Calculations on a Si vacancy (charge 0; 2.0 Å into the Si0.75Ge0.25 from the interface; nearest its centre are Si at 0.8 Å, Si at 2.2 Å and Si at 2.3 Å) in a stack of film of SiO₂ on (001) Si₀.₇₅Ge₀.₂₅ fully strained to Si with PBEsol on HSE06 geometries (remark: atoms' shifts narrowly missed their lab check; one small model of the interface; the alloy is an ordered stand-in; atoms move off their sites) yield an initial-state shift in the 2p binding energy of one silicon atom caused by the defect centered 0.8 Å away of -0.35 eV, an initial-state shift in the 2p binding energy of one silicon atom caused by the defect centered 2.2 Å away of 0.35 eV, a change in Si 2p binding energy on introducing the defect (initial-state model, single atom, lower in value of 2 kinds of site 2.3 Å from the defect centre) of -0.03 eV, a defect-induced ΔEB(Si 2p) (initial state, one atom 2.3 Å from the defect center, higher of 2 distinct values there) of 0.26 eV, a change in O 1s binding energy on introducing the defect (initial-state model, single atom, lower in value of 2 kinds of site 3.0 Å from the defect centre) of -0.10 eV and a defect-induced ΔEB(O 1s) (initial state, one atom 3.0 Å from the defect center, higher of 2 distinct values there) of -0.03 eV.
With PBEsol on HSE06 geometries, we obtain for a Si dangling bond (backed by three Si, a model of the Pb1 centre) with added F (charge 0; at the interface; nearest its centre are F at 0.8 Å, Si at 0.8 Å and Si at 2.7 Å) in a stack of SiO2 on Si(001) (remark: atoms' shifts narrowly missed their lab check; one small model of the interface) an initial-state shift in the 2p binding energy of one silicon atom caused by the defect centered 3.6 Å away of -0.02 eV, a defect-induced O 1s BE shift without final-state effects (mean of 2 atoms 3.7 Å from the defect center) of -0.10 eV, an initial-state shift in the 1s binding energy of one oxygen atom caused by the defect centered 3.8 Å away of 0.00 eV, an initial-state shift in the 2p binding energy of one silicon atom caused by the defect centered 3.9 Å away of -0.04 eV, an initial-state shift in the 1s binding energy of one oxygen atom caused by the defect centered 3.9 Å away of 0.02 eV and an initial-state shift in the 2p binding energy of one silicon atom caused by the defect centered 4.2 Å away of -0.06 eV.
With PBEsol on HSE06 geometries, we obtain for a Si vacancy (charge 0; 4.6 Å into the Si from the interface; nearest its centre are Si at 0.6 Å, Si at 2.0 Å and Si at 2.3 Å) in a stack of HfO₂/Si(001) interface (remark: atoms' shifts narrowly missed their lab check; one small model of the interface; atoms move off their sites; the defect has rebonded away from its first site) a defect-induced ΔEB(Si 2p) (initial state, one atom 3.5 Å from the defect center, higher of 2 distinct values there) of 0.43 eV, a defect-induced Si 2p BE shift without final-state effects (mean of 3 atoms 3.7 Å from the defect center) of -0.04 eV, an average initial-state Si 2p BE shift due to the defect for the 2 atoms in the lower-valued of 2 groups 3.8 Å from its center of -0.08 eV, a defect-induced ΔEB(Si 2p) (initial state, one atom 3.8 Å from the defect center, higher of 2 distinct values there) of 0.61 eV, an initial-state shift in the 2p binding energy of one silicon atom caused by the defect centered 3.9 Å away of 0.04 eV and a defect-induced initial-state Si 2p binding-energy shift for one atom 4.0 Å from the defect center (3rd highest value among 3 site types at that distance) of -0.17 eV.
Calculations on interstitial H (charge -1; 2.4 Å into the amorphous SiO2 from the interface; nearest its centre are H at 0.0 Å, Si at 1.4 Å and Si at 2.2 Å) in a stack of nitrided SiO2 on 4H-SiC(11-20) with PBEsol on HSE06 geometries (remark: atoms' shifts narrowly missed their lab check; one small model of the interface) yield an initial-state shift in the 2p binding energy of one silicon atom caused by the defect centered 3.7 Å away of -0.37 eV, a change in Si 2p binding energy on introducing the defect (initial-state model, single atom, lower in value of 2 kinds of site 3.8 Å from the defect centre) of -0.25 eV and a defect-induced ΔEB(Si 2p) (initial state, one atom 3.8 Å from the defect center, higher of 2 distinct values there) of -0.14 eV.
Calculations on interstitial H (charge +1; 1.4 Å into the amorphous SiO2 from the Si0.75Ge0.25/SiO2 interface at the channel's lower face; nearest its centre are H at 0.0 Å, Si at 1.5 Å and H at 2.4 Å) in a stack of HfO₂/SiO₂ on strained Si₀.₇₅Ge₀.₂₅(001) lattice-matched in plane to Si with PBEsol on HSE06 geometries (remark: atoms' shifts narrowly missed their lab check; one small model of the interface; the alloy is an ordered stand-in; not converged with the cell's size) yield a change in Si 2p binding energy on introducing the defect (initial-state model, single atom, lower in value of 2 kinds of site 3.4 Å from the defect centre) of 0.04 eV, a defect-induced ΔEB(Si 2p) (initial state, one atom 3.4 Å from the defect center, higher of 2 distinct values there) of 0.14 eV, a change in O 1s binding energy on introducing the defect (initial-state model, single atom, lower in value of 2 kinds of site 3.6 Å from the defect centre) of 0.03 eV, a defect-induced ΔEB(O 1s) (initial state, one atom 3.6 Å from the defect center, higher of 2 distinct values there) of 0.09 eV, an initial-state shift in the 2p binding energy of one silicon atom caused by the defect centered 3.6 Å away of 0.15 eV and a change in O 1s binding energy on introducing the defect (initial-state model, single atom, lower in value of 2 kinds of site 3.8 Å from the defect centre) of 0.05 eV.
Calculations on interstitial H (charge 0; spin moment 1 μB; at the interface; nearest its centre are H at 0.0 Å, Si at 1.5 Å and O at 2.4 Å) in a stack of Si4O5N2 on Si(001) with PBEsol on HSE06 geometries (remark: atoms' shifts narrowly missed their lab check; one small model of the interface; atoms move off their sites) yield an initial-state shift in the 2p binding energy of one silicon atom caused by the defect centered 1.5 Å away of -0.90 eV, a change in O 1s binding energy on introducing the defect (initial-state model, single atom, lower in value of 2 kinds of site 2.4 Å from the defect centre) of -0.15 eV, a defect-induced ΔEB(O 1s) (initial state, one atom 2.4 Å from the defect center, higher of 2 distinct values there) of 0.34 eV, an initial-state shift in the 1s binding energy of one nitrogen atom caused by the defect centered 2.5 Å away of -0.24 eV, an initial-state shift in the 2p binding energy of one silicon atom caused by the defect centered 2.8 Å away of -0.06 eV and an initial-state shift in the 1s binding energy of one oxygen atom caused by the defect centered 2.9 Å away of 0.11 eV.
With PBEsol on HSE06 geometries, we obtain for interstitial H (charge +1; 4.7 Å into the amorphous Si3N4 from the interface at the N face (000-1) of Al0.25Ga0.75N; nearest its centre are H at 0.0 Å, N at 1.0 Å and N at 1.9 Å) in a stack of Si₃N₄/Al₀.₂₅Ga₀.₇₅N system (polar Al₀.₂₅Ga₀.₇₅N orientations) (remark: atoms' shifts narrowly missed their lab check; one small model of the interface) an initial-state shift in the 2p binding energy of one silicon atom caused by the defect centered 3.3 Å away of 0.37 eV, a change in N 1s binding energy on introducing the defect (initial-state model, single atom, lower in value of 2 kinds of site 3.4 Å from the defect centre) of 0.30 eV and a defect-induced ΔEB(N 1s) (initial state, one atom 3.4 Å from the defect center, higher of 2 distinct values there) of 0.45 eV.
Calculations on N on O's site (1.9 Å into the amorphous SiO2 from the electrode's outer plane; nearest its centre are N at 0.0 Å, Si at 1.6 Å and Si at 1.7 Å) in a stack of a-SiO₂ between two TiN(001) contacts (1.7 extra O/nm²) with PBEsol on r²SCAN geometries (remark: atoms' shifts narrowly missed their lab check; one small model of the interface) yield an initial-state shift in the 2p binding energy of one silicon atom caused by the defect centered 1.6 Å away of -0.81 eV, an initial-state shift in the 2p binding energy of one silicon atom caused by the defect centered 1.7 Å away of -0.73 eV, an initial-state shift in the 2p binding energy of one titanium atom caused by the defect centered 2.0 Å away of 0.02 eV, an average initial-state O 1s BE shift due to the defect for the 2 atoms in the lower-valued of 2 groups 2.6 Å from its center of -0.33 eV, a defect-induced ΔEB(O 1s) (initial state, one atom 2.6 Å from the defect center, higher of 2 distinct values there) of 0.01 eV and an initial-state shift in the 1s binding energy of one nitrogen atom caused by the defect centered 2.6 Å away of -0.07 eV.